DFT results

PBEsol predicts that CoPt2Cu2 (R-3m) has a lowest ω_opt(Γ) (< 0 if imaginary) of 57.33 cm-1.

PBEsol predicts that Y₂GaTe (Cmcm) has a lowest ω_opt(Γ) (< 0 if imaginary) of 53.73 cm-1.

PBEsol predicts that Mg₃Ru₂PtSn₃ (P-62m) has a lowest ω_opt(Γ) (< 0 if imaginary) of 93.12 cm-1.

r2SCAN predicts that Pb₆S₅ (C2/m) has a lowest ω_opt(Γ) (< 0 if imaginary) of -59.72 cm-1.

PBEsol predicts that Mn₆Ga₅Al (Cmmm) has a lowest ω_opt(Γ) (< 0 if imaginary) of 116.3 cm-1.

PBEsol gives SrNi₂Si₂ (I4/mmm) a lowest ω_opt(Γ) (< 0 if imaginary) of 121.7 cm-1.

PET-OMat-S (machine-learned potential) gives Mn2Rh3Ge (Cmmm) a lowest ω_opt(Γ) (< 0 if imaginary) of 88.39 cm-1.

rVV10 predicts that ZrS2Br2 (P-1) has a lowest ω_opt(Γ) (< 0 if imaginary) of 66.16 cm-1.

PBEsol predicts that PtAuAg2 (P-6m2) has a lowest ω_opt(Γ) (< 0 if imaginary) of 36.24 cm-1.

PET-OMAD-S (machine-learned potential) predicts that MoRh₃Zn₂ (P4/mmm) has a lowest ω_opt(Γ) (< 0 if imaginary) of 99.07 cm-1.

MEAM (force field) gives VPd₇ (I4/mmm) a lowest ω_opt(Γ) (< 0 if imaginary) of 101.0 cm-1.

PET-MAD-S 1.6 (machine-learned potential) predicts that BaGaSbF (P4/nmm) has a lowest ω_opt(Γ) (< 0 if imaginary) of 55.22 cm-1.